tetragonal Cr4In (I4/m) / HSE06 / single-crystal elastic constant C33 429.8 GPa / single-crystal elastic constant C44 132.2 GPa / ν_VRH 0.254 / vL (polycrystal) 6.704 km s⁻¹ / transverse sound velocity vt of the polycrystalline aggregate 3.849 km s⁻¹ / θD from elastic constants 542.7 K
rhombohedral Ca2Rh3As (R-3m) / HSE06 / single-crystal elastic constant C33 221.6 GPa / single-crystal elastic constant C44 35.98 GPa / ν_VRH 0.320 / vL (polycrystal) 5.149 km s⁻¹ / transverse sound velocity vt of the polycrystalline aggregate 2.651 km s⁻¹ / θD from elastic constants 340.9 K
CuAgSn (R-3m) / PBEsol / single-crystal elastic constant C33 125.5 GPa / single-crystal elastic constant C44 14.68 GPa / orientationally averaged unscreened plasma frequency 6.473 eV / Drude ħω_p (ab-plane component) 7.199 eV / intraband plasma energy for polarisation parallel to the c axis 4.697 eV / directionally averaged resistivity–mean free path product 12.42 10⁻¹⁶ Ω m²
tetragonal PtPdNi2Si2 (P4mm) / HSE06 / single-crystal elastic constant C33 389.2 GPa / single-crystal elastic constant C44 89.92 GPa / ν_VRH 0.331 / vL (polycrystal) 5.606 km s⁻¹ / transverse sound velocity vt of the polycrystalline aggregate 2.820 km s⁻¹ / θD from elastic constants 406.0 K
tetragonal TiNiSb (P4/nmm) / PBEsol / single-crystal elastic constant C33 238.2 GPa / single-crystal elastic constant C44 34.90 GPa / ν_VRH 0.352 / vL (polycrystal) 5.027 km s⁻¹ / transverse sound velocity vt of the polycrystalline aggregate 2.399 km s⁻¹ / θD from elastic constants 317.4 K
tetragonal LuSc4 (I4/mmm) / PBEsol / single-crystal elastic constant C33 71.92 GPa / single-crystal elastic constant C44 36.52 GPa / maximum phonon frequency at Γ (simulation cell) 202.3 1/cm / ν_VRH 0.286 / vL (polycrystal) 4.243 km s⁻¹ / transverse sound velocity vt of the polycrystalline aggregate 2.323 km s⁻¹
trigonal NaAgPtF6 (P312) / PBEsol / single-crystal elastic constant C33 23.89 GPa / single-crystal elastic constant C44 6.10 GPa / ν_VRH 0.366 / vL (polycrystal) 2.633 km s⁻¹ / transverse sound velocity vt of the polycrystalline aggregate 1.212 km s⁻¹ / θD from elastic constants 163.7 K
trigonal Sn3SSe2Te3 (P3m1) / r²SCAN+rVV10 (remark: doubtful: it relaxed to a cell whose proportions differ from the given one's by over 8%) / single-crystal elastic constant C33 26.88 GPa / single-crystal elastic constant C44 8.29 GPa / ν_VRH 0.294
Cd2Zn3STe4 (R3m) / PBEsol / single-crystal elastic constant C33 92.17 GPa / single-crystal elastic constant C44 16.57 GPa / ν_VRH 0.330 / vL (polycrystal) 3.587 km s⁻¹ / transverse sound velocity vt of the polycrystalline aggregate 1.807 km s⁻¹ / θD from elastic constants 197.5 K
rhombohedral In4BSb5 (R3m) / PBEsol / single-crystal elastic constant C33 98.73 GPa / single-crystal elastic constant C44 20.05 GPa / ν_VRH 0.311 / empirical-model Hv 3.090 GPa / vL (polycrystal) 3.604 km s⁻¹ / transverse sound velocity vt of the polycrystalline aggregate 1.889 km s⁻¹
hexagonal cesium arsenate (P63) / HSE06 / single-crystal elastic constant C33 15.91 GPa / single-crystal elastic constant C44 5.73 GPa / ν_VRH 0.343 / vL (polycrystal) 1.679 km s⁻¹ / transverse sound velocity vt of the polycrystalline aggregate 0.821 km s⁻¹ / θD from elastic constants 88.15 K
rhombohedral LaRhF6 (R-3) / PBEsol / single-crystal elastic constant C33 31.58 GPa / single-crystal elastic constant C44 20.30 GPa / ν_VRH -0.210 / vL (polycrystal) 2.144 km s⁻¹ / transverse sound velocity vt of the polycrystalline aggregate 1.642 km s⁻¹ / θD from elastic constants 201.7 K
tetragonal ordered Sr0.5Ca1.5Li (P4mm) / PBEsol / single-crystal elastic constant C33 21.00 GPa / single-crystal elastic constant C44 13.91 GPa / orientationally averaged unscreened plasma frequency 3.672 eV / Drude ħω_p (ab-plane component) 3.597 eV / intraband plasma energy for polarisation parallel to the c axis 3.818 eV / directionally averaged resistivity–mean free path product 17.90 10⁻¹⁶ Ω m²
hexagonal Nb3Co2Mg3 (P-62m) / PBEsol / single-crystal elastic constant C33 215.3 GPa / single-crystal elastic constant C44 35.32 GPa / ν_VRH 0.346 / vL (polycrystal) 5.621 km s⁻¹ / transverse sound velocity vt of the polycrystalline aggregate 2.730 km s⁻¹ / θD from elastic constants 360.9 K
Ti3VC2As2 (P3m1) / PBEsol / single-crystal elastic constant C33 321.2 GPa / single-crystal elastic constant C44 169.7 GPa / ν_VRH 0.294 / vL (polycrystal) 7.144 km s⁻¹ / transverse sound velocity vt of the polycrystalline aggregate 3.860 km s⁻¹ / θD from elastic constants 552.2 K
tetragonal Cd3TiRh4 (P4/mmm) / PBEsol / single-crystal elastic constant C33 211.3 GPa / single-crystal elastic constant C44 91.61 GPa / ν_VRH 0.346 / vL (polycrystal) 4.910 km s⁻¹ / transverse sound velocity vt of the polycrystalline aggregate 2.381 km s⁻¹ / θD from elastic constants 319.8 K
tetragonal LaLu2In3 (P4/mmm) / r2SCAN / single-crystal elastic constant C33 84.71 GPa / single-crystal elastic constant C44 48.94 GPa / ν_VRH 0.305
trigonal Ta5Mo (P-3m1) / PBEsol / single-crystal elastic constant C33 301.0 GPa / single-crystal elastic constant C44 76.97 GPa / ν_VRH 0.354 / vL (polycrystal) 4.395 km s⁻¹ / transverse sound velocity vt of the polycrystalline aggregate 2.090 km s⁻¹ / θD from elastic constants 271.1 K
tetragonal ZrTa3Ge4Te4 (I4mm) / rVV10 / single-crystal elastic constant C33 51.65 GPa / single-crystal elastic constant C44 11.66 GPa / maximum phonon frequency at Γ (simulation cell) 265.7 1/cm / ν_VRH 0.264
hexagonal SrPtZn (P-6m2) / PBEsol / single-crystal elastic constant C33 67.77 GPa / single-crystal elastic constant C44 27.22 GPa / orientationally averaged unscreened plasma frequency 4.833 eV / Drude ħω_p (ab-plane component) 5.323 eV / intraband plasma energy for polarisation parallel to the c axis 3.660 eV / directionally averaged resistivity–mean free path product 16.94 10⁻¹⁶ Ω m²
tetragonal Sr4AsBiO (I4mm) / PBEsol / single-crystal elastic constant C33 73.39 GPa / single-crystal elastic constant C44 25.21 GPa / ν_VRH 0.230 / vL (polycrystal) 3.899 km s⁻¹ / transverse sound velocity vt of the polycrystalline aggregate 2.310 km s⁻¹ / θD from elastic constants 247.8 K
tetragonal BaRhGeSi2 (I4mm) / HSE06 / single-crystal elastic constant C33 138.0 GPa / single-crystal elastic constant C44 50.64 GPa / ν_VRH 0.318 / vL (polycrystal) 4.831 km s⁻¹ / transverse sound velocity vt of the polycrystalline aggregate 2.496 km s⁻¹ / θD from elastic constants 308.0 K
hexagonal Zr3PtGa5 (P-62m) / PBEsol / single-crystal elastic constant C33 218.7 GPa / single-crystal elastic constant C44 89.93 GPa / ν_VRH 0.294 / vL (polycrystal) 5.069 km s⁻¹ / transverse sound velocity vt of the polycrystalline aggregate 2.738 km s⁻¹ / θD from elastic constants 353.6 K
rhombohedral Ta2PtTi3 (R-3m) / PBEsol / single-crystal elastic constant C33 340.8 GPa / single-crystal elastic constant C44 105.4 GPa / ν_VRH 0.299 / vL (polycrystal) 5.036 km s⁻¹ / transverse sound velocity vt of the polycrystalline aggregate 2.698 km s⁻¹ / θD from elastic constants 353.1 K
rhombohedral In2B2P3Sb (R3m) / PBEsol / single-crystal elastic constant C33 210.6 GPa / single-crystal elastic constant C44 36.20 GPa / ν_VRH 0.278 / empirical-model Hv 6.501 GPa / vL (polycrystal) 5.355 km s⁻¹ / transverse sound velocity vt of the polycrystalline aggregate 2.968 km s⁻¹
hexagonal ScHfN (P-6m2) / HSE12s / single-crystal elastic constant C33 255.9 GPa / single-crystal elastic constant C44 55.67 GPa / ν_VRH 0.237 / vL (polycrystal) 5.530 km s⁻¹ / transverse sound velocity vt of the polycrystalline aggregate 3.248 km s⁻¹ / θD from elastic constants 430.1 K
tetragonal Ga2GeTe (I-42d) / LDA / single-crystal elastic constant C33 88.67 GPa / single-crystal elastic constant C44 41.68 GPa / ν_VRH 0.252 / vL (polycrystal) 4.257 km s⁻¹ / transverse sound velocity vt of the polycrystalline aggregate 2.450 km s⁻¹ / θD from elastic constants 274.9 K
rhombohedral Zn2Ni3In (R-3m) / PBEsol / single-crystal elastic constant C33 139.2 GPa / single-crystal elastic constant C44 40.12 GPa / orientationally averaged unscreened plasma frequency 4.029 eV / Drude ħω_p (ab-plane component) 3.491 eV / intraband plasma energy for polarisation parallel to the c axis 4.932 eV / directionally averaged resistivity–mean free path product 11.05 10⁻¹⁶ Ω m²
tetragonal RbLi2SeCl (I4mm) / vdW-DF2 / single-crystal elastic constant C33 34.06 GPa / single-crystal elastic constant C44 6.91 GPa / ν_VRH 0.284
rhombohedral AlSc3O6 (R3) / PBEsol / single-crystal elastic constant C33 268.5 GPa / single-crystal elastic constant C44 95.95 GPa / ν_VRH 0.294 / vL (polycrystal) 8.889 km s⁻¹ / transverse sound velocity vt of the polycrystalline aggregate 4.799 km s⁻¹ / θD from elastic constants 723.9 K
rhombohedral Ga6AlP3Bi4 (R3m) / PBEsol / single-crystal elastic constant C33 103.7 GPa / single-crystal elastic constant C44 22.44 GPa / ν_VRH 0.294 / vL (polycrystal) 3.751 km s⁻¹ / transverse sound velocity vt of the polycrystalline aggregate 2.027 km s⁻¹ / θD from elastic constants 226.0 K
tetragonal Pd2AgZn (P4/mmm) / HSE06 / single-crystal elastic constant C33 147.8 GPa / single-crystal elastic constant C44 75.42 GPa / ν_VRH 0.345 / vL (polycrystal) 4.242 km s⁻¹ / transverse sound velocity vt of the polycrystalline aggregate 2.062 km s⁻¹ / θD from elastic constants 278.3 K